Compound; Symmetry; Case; Theory; Remark; Result
SnAgLi₂; F-43m; -; r²SCAN with spin–orbit coupling; not checked against measurements; "SF, summed over both spins 24.7 Å⁻²; mean Fermi velocity vF 10.6 ×10⁵ m/s; g(EF), electronic density of states per atom at the Fermi level 0.260 states/(eV atom)"
disilicon dinitride oxide; Cmc2₁; H–P complex (Hᵢ–P_{Si}), charge +1, spin 1/2, about C1 symmetry, nucleus: Si with 1 O at 1.61 Å and 3 N at 1.71 to 1.78 Å, 2.88 Å from the atom with the most spin; DD-PBE0 on HSE06 geometries; this charge is never the stable one; N↑ − N↓ in the atom's Voronoi cell -0.001 electrons
Al2Ti; Cmmm; Al vacancy, the 2b Al site, with the a axis shorter than b; r²SCAN + defect scattering theory; not checked against measurements; "orientationally averaged specific residual resistivity (dilute limit) 21.0 μΩ cm per at.%; dρ_0,a/dc (c → 0) 14.5 μΩ cm per at.%; Δρ0,b/c in the dilute limit 20.1 μΩ cm per at.%; out-of-plane (c-axis) residual resistivity per at.%, dilute limit 28.4 μΩ cm per at.%"
alpha-aluminium oxide; R-3c; Fe at the Al position (Fe_{Al}), charge -2, spin 3/2, about C3 symmetry, nucleus: O with 3 Al at 1.77 to 1.87 Å and 1 Fe at 2.02 Å, 2.02 Å from the atom with the most spin, mean of 3 alike; PBEsol on HSE06 geometries; -; "isotropic ¹⁷O HFCC -6.72 MHz; b(¹⁷O) in A∥ = a + 2b -1.71 MHz; oxygen-17 quadrupole coupling constant (QCC) 1.83 MHz; N↑ − N↓ in the atom's Voronoi cell 0.034 electrons"
polar Pca2₁ phase of HfO₂ with 6.25 cat.% Si; -; (001) film, -1% biaxial strain, Hf₃₀Si₂O₆₄ SQS cell, homogeneous polarization switching with polar and spacer layers interchanged; DFT-PBEsol; "the same calculation in r2SCAN+rVV10 missed its lab check; real films switch at far lower fields"; "intrinsic coercive field from the maximum slope of the switching path, forward 9.7 MV/cm; intrinsic coercive field from max. dE/dP along the path, backward switching 10.2 MV/cm"
copper; Fm-3m; Mo solute atom at the (111) surface, molybdenum coverage of one atom per 7.6 Å of step, on unreconstructed vicinal (332) with terraces of width 11.7 Å and close-packed B steps exposing triangular microfacets; RPBE on rescaled PBEsol geometries; "not checked against measurements; relaxed with another moment than this method's"; "step-edge binding energy Eb (most favourable terrace site to most favourable step site, positive for attraction to the step) 0.35 eV; change in step energy per unit length on moving Mo from the terrace to the step -44 meV/Å; dilute-limit Boltzmann estimate of log10(best step site occupancy/best terrace site occupancy) at 25 °C 5.9; dilute-limit Boltzmann estimate of log10(best step site occupancy/best terrace site occupancy) at 200 °C 3.7; dilute-limit Boltzmann estimate of log10(best step site occupancy/best terrace site occupancy) at 400 °C 2.6"
F on O's site in amorphous InGaZnO4 of low density (4.75 g/cm³); -; at an O site originally bonded to Ga at 1.82 Å, In at 2.07 Å, In at 2.17 Å; DD-PBE0; "a learned potential made the glass; not checked against measurements; one site in one model"; "reaction energy ΔE for V_O (charge 0) + ½F₂ → filled site (charge +1) with EF at the conduction band minimum (negative if favourable) -3.35 eV; reaction energy ΔE for V_O (charge +2) + ½F₂ → filled site (charge +1) with EF at the conduction band minimum (negative if favourable) -6.67 eV"
clean Si₀.₇₅Ge₀.₂₅(001)-(2×1) surface, pseudomorphically strained to Si (−1.0% strain); -; reaction SiH3CH3(g) → SiH2CH3* + H* (dissociative adsorption) at the two atoms of one dimer (bare Si and bare Si), 2.36 nm² surface cell; r²SCAN+rVV10; one random arrangement of the alloy; "formed Si-Si bond length in the final state (FS) 2.34 Å; r(H-Si), bond formed, in the product geometry 1.49 Å"
cubic Y2O3; Ia-3; Pt on Y's site, on the 24d site with 6 O neighbours at a mean 2.28 Å; DFT (r2SCAN); -; "net atomic charge of Pt from Bader analysis, defect charge state +3 1.92 e; net atomic charge of Pt from Bader analysis, defect charge state +2 1.74 e; net atomic charge of Pt from Bader analysis, defect charge state +1 1.52 e; net atomic charge of Pt from Bader analysis, defect charge state 0 1.18 e; net atomic charge of Pt from Bader analysis, defect charge state -1 0.73 e; net atomic charge of Pt from Bader analysis, defect charge state -3 -0.21 e"
near-surface outward diffusion of atomic C in the Al-terminated RuAl(100) slab; -; 1.4 C atoms/nm², from the lowest-energy site at a depth of 2.15–4.3 Å to the lowest-energy site within 2.15 Å below the surface; BEEF-vdW + harmonic transition-state theory on rescaled rev-vdW-DF2 geometries and vibrations; not checked against measurements; "log10 of the rate coefficient in 1/s at 200 °C -8.6; log10 of the rate coefficient in 1/s at 300 °C -4.8; log10 of the rate coefficient in 1/s at 400 °C -2.1"
free-standing (011) slab of polar orthorhombic (Pca21) Hf₀.₅Zr₀.₅O₂ with 4 cation layers; -; [001] polar axis, Hf and Zr on alternating atomic planes, pristine surfaces; r²SCAN+rVV10; "not checked against measurements; it may have no barrier to the lower form; only metastable"; "distance between cation planes 1 and 2, counting from the positively polarised side 1.609 Å; distance between cation planes 2 and 3, counting from the positively polarised side 2.016 Å; distance between cation planes 3 and 4, counting from the positively polarised side 1.468 Å"
bare NiAl (110) substrate; -; I atom (bonded to Ni and Al of the surface) of reacted SiI4 (split into Si (on Al and Ni) and 4 × I (on Al and Ni)), adsorbate coverage of 1.08 per nm²; PBEsol ΔSCF on r²SCAN+rVV10 geometries; "not checked against measurements; other products may be lower"; I 3d5/2 XPS chemical shift referenced to I bonded to Si in the free SiI₄ molecule after addition of the adsorbate-free surface's work function -2.36 eV
amorphous SiO₂ dried to 1.4 free OH per nm², with strained Si atoms exposed; -; reaction B2H6 → B2H5* + H* (in which further bonds part too, opening one of the surface's Si-O bonds), 1.45 nm² supercell; ωB97M-V//r²SCAN+rVV10; "r2SCAN+rVV10 missed its lab check on barriers; one patch of a glass that a learned potential made; the slab has a lower form"; "ETS − EIS, with the adsorbed state as initial state (IS) 0.71 eV; transition-state level, with the zero of energy at the separated reactants 0.30 eV"
gas-phase dissociative electron attachment e⁻ + TiCp(NMe2)3 → Ti(NMe2)3 + Cp⁻; -; -; PBE0-D3(BJ)//ωB97X-D3(BJ); not checked against measurements; thermodynamic threshold energy at 0 K 1.53 eV
reaction NO* → N* + O* on Ni/Si-terminated NiSi(010) (axes b < a < c); -; -; r²SCAN+rVV10//rev-vdW-DF2; not checked against measurements; surface reaction energy ΔE, each adsorbate in its own cell -3.25 eV
the gas-phase ion-pair formation e⁻ + NiCl2(SMe2) → NiCl(SMe2)⁺ + Cl⁻ + e⁻; -; -; r²SCAN-D4//ωB97X-D3(BJ); "not checked against measurements; an electronic state is unsure"; thermodynamic threshold energy at 0 K 7.41 eV